| Crystal | Space group | Case | observed | Method | Remark | Result |
|---|---|---|---|---|---|---|
| CsMgAgTe2 | Cmme | - | - | GGA-PBEsol | - | volume per atom 34.7 Å³ per atom |
| YPt2Al3 | P6/mmm | - | - | HSE | - | volume per atom 17.4 Å³ per atom |
| Br6CsW | R-3m, No. 166 | (0001) biaxial strain, ε = +4.5% | - | DFT-LDA | - | volume per atom 30.9 Å³ per atom |
| TiZr3 | Pm-3m, No. 221 | - | - | GGA-PBEsol | - | volume per atom 20.9 Å³ per atom |
| Li4Na2PSb | Pmm2, No. 25 | - | - | r²SCAN | - | volume per atom 20.6 Å³ per atom |
| AsPSr3 | P3m1, No. 156 | - | - | PET-MAD-S 1.6 (machine-learned potential) | doubtful: it relaxed to a cell whose proportions differ from the given one's by over 8% | volume per atom 32.3 Å³ per atom |
| AsIn2PSe8 | P1, No. 1 | - | - | MVS | - | computed band gap Eg 0.89 eV |
| MoV | P4/mmm, No. 123 | superlattice with a 3 + 3 repeat | - | HSE | - | volume per atom 14.2 Å³ per atom |
| BSeTiZr | P-6m2, No. 187 | - | - | GGA-PBEsol | - | density of states within about 0.2 eV of the Fermi energy 0.515 states/eV per atom; arithmetic mean of the Voigt and Reuss shear moduli 101.9 GPa; E_VRH 248.0 GPa; elastic modulus C11 250.7 GPa; elastic modulus C12 83.65 GPa; elastic modulus C13 91.21 GPa |
| C2TiW | Amm2, No. 38 | - | - | GGA-PBEsol | - | minimum optical phonon frequency ω_min at the Γ point (imaginary modes negative) 145.8 cm-1; electron-phonon interaction constant lambda 0.587; electron mean free path at room temperature 2.549 nm |
| CoGaRuTi | F-43m, No. 216 | - | - | HISS | without LO-TO splitting | highest Γ-point phonon frequency 287 cm-1 |
| AgPd2Sc3 | P4/mmm, No. 123 | - | - | HSE03 | without LO-TO splitting | highest Γ-point phonon frequency 262 cm-1 |
| AsF4O4Sb3 | P1, No. 1 | - | - | SevenNet-0+D3(BJ) (machine-learned potential) | - | ΔEf -1.78 eV atom⁻¹ |
| Al2Ca2In | Immm, No. 71 | same cell size and shape as Ca2Zn2In | - | GGA-PBEsol | - | intrinsic resistivity at 300 K 27.3 μΩ-cm |
| Al5IrRh4 | P4/mmm, No. 123 | - | - | revTPSS | - | density of states within about 0.2 eV of the Fermi energy 0.237 states/eV per atom |
| C2Si2Ti3V | P3m1, No. 156 | - | - | GGA-PBEsol | - | intrinsic resistivity at 300 K 26.7 μΩ-cm |
| KRbF4 | Cmmm | - | - | vdW-DF3-opt2 | doubtful: the average over energy may be far from the value at the Fermi level itself, and can even change the other way | density of states within about 0.4 eV of the Fermi energy 0.884 states/eV per atom |
| O3PdSe | P21/m, No. 11 | (001) biaxial strain, ε = -2.4% | - | rVV10 | - | strain-induced change in total energy 1.278 meV per atom; ⟨σ∥⟩ (tension positive) -0.592 GPa |
| Al4Pb | I4/m, No. 87 | - | - | mBEEF | - | volume per atom 19.3 Å³ per atom |
| In4NSb3 | Pmm2, No. 25 | - | - | PET-OMAD-S (machine-learned potential) | - | volume per atom 28.5 Å³ per atom |
| FHLa2SeTe | Imm2, No. 44 | - | - | optB86b-vdW | doubtful: it includes the strain energy of another functional's geometry | alloy formation enthalpy from the P-6m2 parent compounds La2TeSeH2 and La2TeSeF2 5.083 meV per atom |
| Bi4SeTe5 | R-3m, No. 166 | +1.6% [1-100] uniaxial strain, lateral dimensions fixed | - | r2SCAN+rVV10 | without LO-TO splitting | highest Γ-point phonon frequency 150 cm-1 |
| BaPb2Te3 | P-3m1 | - | - | PET-OMAD-S (machine-learned potential) | - | minimum optical phonon frequency ω_min at the Γ point (imaginary modes negative) 42.09 cm-1 |
| AlAu2 | I4/mcm, No. 140 | - | AlAu2 (phase not stated): band gap = 0 eV (metallic, no gap) | DFT-LDA | - | computed band gap Eg 0.00 eV |
| Br2CaCl4SbTl | C2, No. 5 | - | - | HSE | doubtful: it includes the strain energy of another functional's geometry | alloy formation enthalpy from the P312 parent compounds CaTlSbCl6 and CaTlSbBr6 0.144 meV per atom |
| Ge2N2O | Cmc21, No. 36 | +2% axial strain in the [010] direction | - | r²SCAN | - | distance from O to its farthest first-shell neighbor 1.758 Å; mean ε_trans -0.324 % |
| As2Be2GeP2Sn | C2, No. 5 | - | - | PET-OMAD-S (machine-learned potential) | - | volume per atom 19.5 Å³ per atom |
| CdIr4Si2Sr4Tl | I4mm, No. 107 | - | - | PET-OMat-S (machine-learned potential) | - | bulk modulus K 47 GPa |
| MgO2Zn | R3m, No. 160 | (0001) biaxial strain, ε = +1% | - | GGA-PBEsol | - | conduction-band effective mass 0.23 m_e |
| HfZrAs2S2 | Imm2 | - | - | optB86b-vdW | - | density of states within about 0.2 eV of the Fermi energy 0.181 states/eV per atom |
| AgAs2In3S2 | P-4m2, No. 115 | - | - | optPBE-vdW | - | ΔEf -0.35 eV atom⁻¹ |
| Cl4PbSn | P-1, No. 2 | - | - | B1WC | - | computed band gap Eg 3.85 eV |